DFT results

* Sr2Au3Al6 (P-62m): HSE06 calculated electronic band gap 0.00 eV
* SrGeN2 (No. 14), (001)-oriented surface, 7.9-Å-thick slab: HSE12s+SOC calculated electronic band gap 2.39 eV
* Cd4Se3S (No. 38): PBEsol calculated electronic band gap 0.71 eV
* BaSnO3 (Pnma): r2SCANh calculated electronic band gap 3.72 eV [measured: BaSnO3 (cubic perovskite, Pm-3m): band gap 2.99 eV (single crystal, 297 K, indirect, optical transmission)]
* MnNi2S6 (manganese nickel sulfide) (No. 12): r2SCAN calculated electronic band gap 0.00 eV
* Au-Ga compound AuGa, slab cut parallel to the (10-10) plane, t ≈ 10 Å, outermost Ga atoms replaced with Pb: HSEsol+SOC calculated electronic band gap 0.00 eV
* Ta-Au compound TaAu5 (No. 189), (10-10)-oriented surface, 8.5-Å-thick slab: HSE12s calculated electronic band gap 0.00 eV
* Sc2ZnAl3 (P63/mmc): HISS calculated electronic band gap 0.00 eV
* Ca3MgS4 (calcium magnesium sulfide) (No. 65): PBEsol calculated electronic band gap 2.32 eV
* TiNbMoCo (F-43m): HISS calculated electronic band gap 0.00 eV
* Nb4V2C3 (niobium vanadium carbide), slab cut parallel to the (10-10) plane, ~9 Å slab cut parallel to the {11-20} planes of the hexagonal parent structure: vdW-DF calculated electronic band gap 0.00 eV
* CaZr5N6 (calcium zirconium nitride), slab cut parallel to the (010) plane, film thickness ~15 Å, {110}-oriented with respect to the parent cubic axes: HSE06 calculated electronic band gap 0.00 eV
* Mg-Ir-Cu compound Mg4IrCu (No. 123), (110)-oriented surface, 9.1-Å-thick slab: HSE06 calculated electronic band gap 0.00 eV
* Mg-La-Zn compound MgLa3Zn4 (No. 166), (10-10)-oriented surface, 5.8-Å-thick slab: r2SCAN calculated electronic band gap 0.00 eV
* Cd2MnNbO6 (cadmium manganese niobium oxide) (No. 5): r2SCAN (remark: not the ground state) calculated electronic band gap 1.07 eV
* Hf3GeO8 (No. 3): PBEsol calculated electronic band gap 3.71 eV
* TaPtGe (tantalum platinum germanide) (No. 62): BLYP calculated electronic band gap 0.00 eV
* CuAg3Sb4S8 (No. 6): HSE06 calculated electronic band gap 1.76 eV
* FrLiMgTe2 (francium lithium magnesium telluride) (No. 119), (100)-oriented surface, 11.5-Å-thick slab: r2SCAN (remark: doubtful: the cells may differ in a second way, such as a distortion that only some of them made, so their differences needn't come from the stated change) calculated electronic band gap 1.98 eV
* Zr-Ti-Mn-V compound Zr4Ti7MnV4 (No. 107): PBEsol calculated electronic band gap 0.00 eV
* Mn-Ni-Ga compound MnNi3Ga, slab cut parallel to the (110) plane, ~8 Å thick, indexed on the ordered crystal's axes: HISS calculated electronic band gap 0.00 eV
* ZnCd4SeS4 (No. 1): HSE06 calculated electronic band gap 2.14 eV
* LaScP (I4/mmm), (100) surface, 8.3 Å film: HSE06 calculated electronic band gap 0.00 eV
* Nb-Rh-Pt compound Nb2Rh5Pt5 (No. 12), (100)-oriented surface, 5.2-Å-thick slab: HSE06 calculated electronic band gap 0.00 eV
* La2O (lanthanum oxide) (No. 123): HISS calculated electronic band gap 0.00 eV
* Ba-Pt-Zn compound BaPtZn (No. 194), (11-20)-oriented surface, 4.4-Å-thick slab: r2SCAN calculated electronic band gap 0.00 eV
* CsRb4I5 (cesium rubidium iodide) (No. 71), (100)-oriented surface, 7.8-Å-thick slab: PBEsol calculated electronic band gap 3.26 eV
* W-Fe-Pt compound WFePt2 (No. 123): HSEsol calculated electronic band gap 0.00 eV
* Sc-Au-Ag compound ScAuAg (No. 107): r2SCAN calculated electronic band gap 0.00 eV
* W-Ir compound WIr (No. 123), (110)-oriented surface, 7.8-Å-thick slab: WC calculated electronic band gap 0.00 eV
* LaIrGeN (P4/nmm), (100) surface, 6.0 Å film: PBEsol calculated electronic band gap 0.00 eV
* Au2Cu8Ge, (100) film, about 13 Å thick (on the ordered crystal's own axes), with Hg for the outermost Au: HSE06 calculated electronic band gap 0.00 eV